Computed values

Crystal  Space group  System  Functional  Remark  Result
phosphorus segregated at the Mo(110)∥Ru(0001) coincidence interface  -  solute coverage 1 atom per 1.05 nm², 15:16 coincidence cell, 24.7° rotation, Ru strained 3% and 0.9%  RPBE  not checked against measurements; an idealized interface, with no sites tried inside the Ru  ΔE_seg for the most stable segregation site, bulk Mo substitutional reference (negative = attractive) -1.07 eV
amorphous In-Ga-Zn-O (In:Ga:Zn = 2:1:1)  -  In atom (bonded to 6 O; 2.65 Å from the defect) at an O vacancy (charge +2; the missing O was bonded to 2 In and 2 Zn; nearest metals Zn at 2.2 Å, Zn at 2.4 Å, In at 2.5 Å, In at 2.7 Å and Ga at 2.9 Å)  HSE06 on r2SCAN geometries  such values missed their lab check, which had only other elements; a learned potential made the glass; includes a lasting rearrangement of the glass  C_Q (e²qQ/h) of ¹¹⁵In 337 MHz
amorphous InGaZnO4 cooled from the melt at 3 K/ps  -  Ga atom (neighbours O at 1.80, 1.81 and 1.88 Å; nearest metal In at 2.93 Å; 1.71 Å from the defect) with the most spin in its sphere at an O vacancy (charge +1; the missing O was bonded to 2 In and 1 Ga; nearest metals Ga at 1.7 Å, In at 1.9 Å, In at 2.4 Å, Zn at 3.2 Å and Zn at 3.3 Å)  DFT-r2SCAN  not checked against measurements; a learned potential made the glass; this method's Ga and In couplings were 30 to 70% too small in two measured radicals; the isotropic part lacks core polarization; this form is never the stable one in HSE06  isotropic hyperfine parameter for ⁶⁹Ga 1119 MHz; ⁶⁹Ga hyperfine tensor eigenvalue closest to zero 1050 MHz; intermediate-magnitude principal value of the ⁶⁹Ga hyperfine tensor 1055 MHz; ⁶⁹Ga hyperfine principal value (largest in magnitude) 1253 MHz
c-Si  -  pair made of zinc on a lattice site and nitrogen on a lattice site (Zn_Si–N_Si), charge 0, spin 1/2, about Cs symmetry, nucleus: Si with 3 Si at 2.33 to 2.36 Å and 1 Zn at 2.39 Å, 3.87 Å from the atom with the most spin  DFT-HSE06  rough, as it's sensitive to the k-mesh; the isotropic part lacks core polarization  weakest principal silicon-29 hyperfine coupling 10.5 MHz; ²⁹Si principal hyperfine coupling constant (intermediate in magnitude) 13.5 MHz; silicon-29 hyperfine interaction along the principal axis of strongest coupling 14.5 MHz
amorphous In-Ga-Zn-O (In:Ga:Zn = 3:1:1)  -  In atom (bonded to 6 O; 3.26 Å from the defect) at interstitial H (charge -1; as H on metal; nearest metals Ga at 1.7 Å, In at 1.8 Å, Zn at 2.7 Å, In at 3.2 Å and In at 3.3 Å)  DFT-r2SCAN  such values missed their lab check, which had only other elements; a learned potential made the glass; usually not the lowest form at this charge  C_Q (e²qQ/h) of ¹¹⁵In 196 MHz; η_Q 0.39
beta-Si3N4  -  silicon-site platinum (Pt_Si), charge state -4, off-center Pt, free-carrier scattering neglected, defect concentration 1×10²⁰ cm⁻³, directionally averaged  PBEsol (partly with r2SCAN force constants) + T-matrix and Boltzmann transport  the same calculation in r2SCAN missed its lab check on dopants that give free carriers; the defect's scattering is probably a little low; this method makes the pure crystal's conductivity far too high  lattice contribution to the thermal conductivity at 200 K 44.6 W m-1 K-1; lattice contribution to the thermal conductivity at 400 K 32.5 W m-1 K-1; lattice contribution to the thermal conductivity at 600 K 26.2 W m-1 K-1
amorphous Al2O3 with 7.2 OH per nm²  -  MoOF4 adsorbed, 1.11 nm² cell  rev-vdW-DF2//r2SCAN+rVV10  not checked against measurements; one patch of a glass that a learned potential made; the reference surface relaxed to a lower form; the slab has a lower form  E_ads of the molecule (negative = bound) -1.74 eV
GaN  F-43m, #216  three-layer (111) twin lamella, both faces combined, in a supercell with a 55 Å repeat  HSE06 on r2SCAN geometries  not checked against measurements; a shift away from the gap comes only from the repetition  theoretical band-gap shrinkage 0.022 eV; VBM shift relative to the perfect crystal 0.032 eV; conduction band offset relative to the perfect crystal (positive upward) 0.010 eV
reactant complex of the gas-phase reaction Ru(chd)(CO)2 + SiH3NHSiH3 → RuH(N(SiH3)2)(chd)(CO)2  -  singlet; second reactant: a molecular model of an imide bridge; surface modeled: silicon nitride; chd: 1,3-cyclohexadiene  PBE0-D3(BJ)//ωB97X-D3(BJ)  not checked against measurements  relative enthalpy at 298 K (vs. separated reactants) -123.3 kJ mol⁻¹
all-amorphous HfO2-on-InGaZn4O7 stack  -  Ga atom (bonded to 5 O at 1.86 to 2.00 Å; 5.9 Å into the amorphous InGaZn4O7 from the interface) in a stack  DFT-HSE06  one small model of the interface  IAO partial charge on Ga in the ground state 0.98 e
diamond-cubic Ge  Fd-3m  vacancy of Ge next to interstitial H, net spin 1 μB at charge -2 and 0 μB at charge -3  DFT-r2SCAN  less sure for a partly filled level; one charge would lose its carrier to a band; depends on the cell's size; this method missed its lab check  (2−/3−) charge transition level above the VBM 0.49 eV; (2−/3−) charge transition level below the CBM -0.05 eV
clean W(110)  -  reaction Mo(NMe2)4 → C8H23MoN4* + H* (by C-H scission; Mo(NMe2)4 = tetrakis(dimethylamido)molybdenum) at a full inhibitor layer of (dimethylamino)trimethylsilane (bound by SiMe3(NMe2) → SiC5H14N* + ½ H2; 2.0 per nm²), 1.48 nm² supercell, gas pressure 10 Pa  transition-state theory on rev-vdW-DF2//r2SCAN+rVV10  not checked against measurements; a product has no bond to the surface, and might desorb; an unconfirmed saddle; with estimated vibrations  log10(k_−1/s⁻¹) for the reverse step at 250 °C -4.0
amorphous In-Ga-Zn-O (In:Ga:Zn = 1:3:6)  -  O atom (bonded to 2 In and 2 Zn; 2.84 Å from the defect) at interstitial H (charge -1; as H on metal; nearest metals Zn at 1.7 Å, Zn at 1.7 Å, Zn at 2.9 Å, Ga at 3.0 Å and Zn at 3.3 Å)  HSE06 on r2SCAN geometries  such values missed their lab check; a learned potential made the glass; usually not the lowest form at this charge; includes a lasting rearrangement of the glass  ¹⁷O NMR quadrupolar coupling parameter C_Q 2.71 MHz
third transition state in the aqueous cleavage of the B-F bond of [B(OH)3-F]⁻ by water (helped by HF)  -  3 further explicit waters, etchant at 1 mol/L, dissociative path; at this point: B-O forms  B3LYP-D4/C-PCM  -  length of the B–F bond to the leaving group 4.871 Å; imag. freq. (abs. value) 227 1/cm; internuclear distance of the nascent B–O bond 1.941 Å; forming bond–leaving group bond angle 50 °
an isolated pair of neutral O and Hf atoms  -  lowest electronic state found, classical scattering by the repulsive part of the potential, by centre-of-mass energy  scalar-relativistic ωB97M-V  not checked against measurements  momentum-transfer cross section at 100 eV 2.71 Å²; momentum-transfer cross section at 300 eV 1.71 Å²; momentum-transfer cross section at 1000 eV 0.901 Å²; momentum-transfer cross section at 3000 eV 0.438 Å²
RuAl  Pm-3m, #221  self-supporting film (orientation (111), thickness 0.78 nm), 9-atomic-layer slab, Al termination on both surfaces, ordered H overlayer adsorbed on the upper one at a coverage of 6.5 atoms/nm², 300 K, current ∥ [1-21]  DFT-r2SCAN  not checked against measurements  G_ball/W (ΔE_F = -0.2 eV) 6.50 G₀/nm; G_ball/W (ΔE_F = -0.1 eV) 6.11 G₀/nm; G_ball/W (ΔE_F = +0.1 eV) 5.98 G₀/nm; G_ball/W (ΔE_F = +0.2 eV) 6.41 G₀/nm
the gas-phase reaction GeMe3(SiH3) → GeMe3 + SiH3  -  -  PBE0-D3(BJ)  -  initial-state Ge-Si bond length for the ligand that is lost 2.381 Å; total Wiberg-Mayer bond index to the leaving ligand 0.95; relaxed force constant of the breaking bond 156 N/m; Σq_Bader over the atoms of the leaving ligand, reactant state 0.01 e; unrelaxed electronic dissociation energy 312 kJ mol⁻¹
precursor complex for gas-phase conversion of Si(OCH3)3(CH2CH2CH3) and C6H5OH into Si(OCH3)2(OC6H5)(CH2CH2CH3) and CH3OH  -  singlet; second reactant: a molecular model of a phenolic hydroxyl; surface modeled: an oxidised carbon mask, or a resist  ωB97X-D3(BJ)  -  H–O distance (bond formed in the reaction) 1.82 Å; Mayer bond order of the new H–O bond made by the reaction 0.06
freestanding HfO2 membrane with (100) faces and 6 cation layers, derived from the monoclinic P21/c polymorph  -  pristine surface, (2×1) cell  one-shot HSE06 on r2SCAN+rVV10 orbitals and geometries  not checked against measurements; the k-mesh can miss a band edge  average ionization potential of the two surfaces 8.30 eV; mean electron affinity of the two faces 2.92 eV; theoretical band-gap energy (counting any surface states) 5.38 eV
gas-phase reaction [Cd(OMe)2]2 → 2 Cd(OMe)2  -  -  ωB97M-V//PBE0-D3(BJ)  not checked against measurements  Δ_dissH(298 K) 156.0 kJ mol⁻¹; reaction free energy at 298 K and 1 bar 109 kJ mol⁻¹; reaction free energy at 500 K and 1 bar 72 kJ mol⁻¹; reaction free energy at 700 K and 1 bar 37 kJ mol⁻¹
gaseous CuF2  -  name: copper difluoride  ωB97M-V//ωB97X-D3(BJ)  -  E(anion, optimized) − E(anion, neutral geometry) -0.07 eV
electron-attachment-induced fragmentation of vapor-phase InFBr into InBr⁻ and neutral F  -  -  ωB97M-V//ωB97X-D3(BJ)  not checked against measurements  thermochemical onset at 0 K 2.24 eV
dissociation of adsorbed Ni(CO)2 into adsorbed Ni(CO) and CO on Ni/Si-terminated NiSi(010) (lattice parameters b < a < c)  -  -  rev-vdW-DF2  this method puts whole depositions too far uphill  ΔE_rxn (species adsorbed separately) -0.26 eV
Si(001)/SiO2 interface, model 3  -  Si dangling bond (backed by three Si, a model of the Pb1 centre) near the interface, 1.1 Å deep in Si, measured from interface 1  DFT-HSE06  one site in one model  total spin moment in charge state 0 1 Bohr magnetons; length of the shortest bond formed by the Si atom, with Si, in the 0 charge state 2.315 Å; IAO charge of the Si atom, charge state 0 -0.11 e; Hirshfeld spin moment of the Si atom carrying the most spin, charge state 0 0.57 Bohr magnetons